r2SCAN predicts that CaY2Ni [P4/mmm] has a G-modulus of 20.1 GPa, a Young's modulus (Y) of 52.2 GPa, a Poisson's ratio (μ) of 0.30, a density ρ of 4.09 g/cm^3, an inverse volume compressibility of 42.7 GPa and an elastic anisotropy index Aᵁ of 0.90. r²SCAN+rVV10 shifted to the HSE06 gap gives C13H16N2O6 [P-1] a refractive index at 589 nm in a direction 33° from the b axis of 1.55, a principal refractive index at 589 nm (axis inclined 42° to c) of 1.67 and an index of refraction at 24° to the a-axis for a wavelength of 589 nm of 1.80. r²SCAN+rVV10 gives Pt3Bi4 [C2/m] an average QTAIM atomic volume of Pt of 23.0 Å3 and an average QTAIM atomic volume of Bi of 25.7 Å3. r2SCAN gives Ti2CoPt [P2/m] a Co local moment of 1.38 μ_B and a Pt local moment of -0.05 μ_B. r²SCAN with spin–orbit coupling gives Na3SnSi3O9F [C2/m] a SOC-induced valence-band spin splitting of 0.00 meV, a valence-band spin-splitting strength α_v of 0.00 eV Å, a SOC-induced conduction-band spin splitting of 0.00 meV and a conduction band spin splitting parameter α_c of 0.00 eV Å. r2SCAN predicts that ordered CaIn0.8Ga0.2 [P4/mmm] has a volume-specific absorption cross-section σ_abs/V of a small sphere in H₂O (400–700 nm) of 24 μm²/μm³ and a volume-specific absorption cross-section σ_abs/V of a small sphere in H₂O (700–1350 nm) of 5.8 μm²/μm³. HSE06 gives Nd6TcO12 [R-3] (remark: 4f levels left out) a calculated min. direct gap of 1.63 eV. r²SCAN+rVV10 shifted to the HSE06 gap predicts that NiP2S6 [C2] has a 589 nm index of refraction with vibration direction approximately normal to (100) of 2.34, an index of refraction along b at a wavelength of 589 nm of 2.44 and a principal refractive index at 589 nm (axis inclined 4° to c) of 2.49. r2SCAN predicts that Cu11As3 [Amm2] has a volume-specific absorption cross-section σ_abs/V of a small sphere in H₂O (400–700 nm) of 15 μm²/μm³ and a volume-specific absorption cross-section σ_abs/V of a small sphere in H₂O (700–1350 nm) of 4.1 μm²/μm³. r2SCAN predicts that LaRh6Ge4 [P-6m2] has a volume-specific absorption cross-section σ_abs/V of a small sphere in H₂O (400–700 nm) of 13 μm²/μm³ and a volume-specific absorption cross-section σ_abs/V of a small sphere in H₂O (700–1350 nm) of 4.2 μm²/μm³. r2SCAN predicts that ScZrMnNi3 [R3m] has an unscreened plasma energy of the conduction electrons of 3.59 eV, a lowest of the three principal unscreened plasma energies of 3.40 eV, an energy of the lowest-lying plasmon of 14.97 eV, a Q_LSP (−ε′/ε″) at 633 nm of 0.14, a solar-weighted absorptance of an optically thick sample of 39 % and a daylight transmittance of a 10 nm film of 20 %. r²SCAN+rVV10 predicts that C6H8CdCl2N2 [P21/m] has a bulk modulus B of 17 GPa. r²SCAN+rVV10 gives CdZnSn2As4 [I-4] a bulk modulus B of 61 GPa. r2SCAN gives Zr6TiIn [P4/mmm] a net magnetization of 0.00 μ_B/atom. r2SCAN gives TlBa4Bi3O12 [C2/m] a Tl 6s contribution to N(E_F) in states per eV per Tl atom of 0.051, a Tl 6p contribution to N(E_F) in states per eV per Tl atom of 0.007, a Ba 5d contribution to N(E_F) in states per eV per Ba atom of 0.004, a Bi 6s contribution to N(E_F) in states per eV per Bi atom of 0.12, a Bi 6p contribution to N(E_F) in states per eV per Bi atom of 0.022 and an O 2p contribution to N(E_F) in states per eV per O atom of 0.085. r²SCAN+U gives PbCr3(BO3)4 [R32] a Pb 6s contribution to N(E_F) in states per eV per Pb atom of 0.021, a Pb 6p contribution to N(E_F) in states per eV per Pb atom of 0.003, a Cr 3d contribution to N(E_F) in states per eV per Cr atom of 0.13, a B 2p contribution to N(E_F) in states per eV per B atom of 0.002 and an O 2p contribution to N(E_F) in states per eV per O atom of 0.034. r2SCAN gives Ca3Hg2In [P4/mmm] a real part of the dielectric constant at a wavelength of 633 nm of -9.5 and an imaginary permittivity ε″ at 633 nm of 8.7. r2SCAN predicts that ScTiSi [P-62m] has an average QTAIM atomic volume of Sc of 11.9 Å3, an average QTAIM atomic volume of Ti of 13.8 Å3 and an average QTAIM atomic volume of Si of 28.2 Å3. r²SCAN+U gives VO2 [C2/c] a hole effective mass m_h* at 13° to the [10−1] axis of 1.8 mₑ, a hole effective mass m_h* at 19° to the [101] axis of 3.5 mₑ and a hole effective mass along the b axis of 6.1 mₑ. r²SCAN+rVV10 gives GaSiS3 [P-31m] a G-modulus of 21.1 GPa, a Young's modulus (Y) of 53.9 GPa, a Poisson's ratio (μ) of 0.28, a density ρ of 3.23 g/cm^3, an inverse volume compressibility of 28.5 GPa and an elastic anisotropy index Aᵁ of 11. r2SCAN gives ScAg2Zn9 [R-3m] an ω_p of 3.45 eV, a root-mean-square Fermi velocity of 5.71 ×10⁵ m/s, an interconnect figure of merit ρλ of 24.9 ×10⁻¹⁶ Ω m², a minimum plasma frequency of 3.40 eV, a Drude plasma energy (maximum over directions) of 3.48 eV and a ρλ product along the best axis of 24.1 ×10⁻¹⁶ Ω m². r²SCAN+rVV10 predicts that PtIrTe6 [R-3] has an ω_p of 3.65 eV, a root-mean-square Fermi velocity of 6.04 ×10⁵ m/s, an interconnect figure of merit ρλ of 23.6 ×10⁻¹⁶ Ω m², a minimum plasma frequency of 2.82 eV, a Drude plasma energy (maximum over directions) of 4.89 eV and a ρλ product along the best axis of 13.9 ×10⁻¹⁶ Ω m². r²SCAN+rVV10 predicts that Rb5KBi2 [P-6m2] has a formation energy of -0.49 eV per atom. r²SCAN+rVV10 gives CsPbI2Cl [P4/mmm] a calculated band gap E_g of 1.64 eV. r2SCAN gives KBiMo2O8 [P-3m1] a conduction-band effective mass of 1.70 mₑ. r2SCAN gives NpMn2Ge2 [I4/mmm] an Im ε_inter at ħω = 0.5 eV of 47, an Im ε_inter at ħω = 0.75 eV of 29, an Im ε_inter at ħω = 1 eV of 26, an Im ε_inter at ħω = 1.25 eV of 26, an Im ε_inter at ħω = 1.5 eV of 22 and an Im ε_inter at ħω = 2 eV of 18. r²SCAN+rVV10 predicts that Ba2As2Se5 [Ima2] has a ΔE_hull of 126 meV atom⁻¹, a cohesive energy (E_coh) of 3.77 eV per atom and a density ρ of 4.91 g/cm^3. r2SCAN gives LaZn2AlSi [Imm2] an Al 3p PDOS per atom integrated over occupied states of 2.5, a centroid of the occupied Al 3p PDOS (E_F = 0) of -3.78 eV, a Si 3p PDOS per atom integrated over occupied states of 3.2 and a centroid of the occupied Si 3p PDOS (E_F = 0) of -3.50 eV. r2SCAN gives Rh2Ir [I4/mmm] a formation energy of -0.02 eV per atom. r2SCAN gives HfCoRh2 [P4/mmm] an absorptive part ε_2 of the interband dielectric function averaged from 800 to 2500 nm of 24. r2SCAN predicts that Ti2Pd3Au6 [C2/m] has an elastic stiffness constant C46 of -1.0 GPa. r2SCAN predicts that Sc4Pd3Cu [P4/mmm] has a Sc 3d contribution to N(E_F) in states per eV per Sc atom of 0.66, a Pd 4d contribution to N(E_F) in states per eV per Pd atom of 0.16 and a Cu 3d contribution to N(E_F) in states per eV per Cu atom of 0.11.